Simulation summary

Within PBEsol, an ordered alloy with carbon at a site fraction x = 1/8 on the indium sublattice of indium phosphide (InP) in F-43m (cell formula In7CP8, SG F-43m, charge 0, shear plane (111), shear direction [11-2], other σij = 0) (remark: not checked against measurements; the pure host may fail in another way; earlier instabilities weren't tested) is found to have a solute-induced relative change in the ideal shear strength (ISS) of the host of -51.7 %.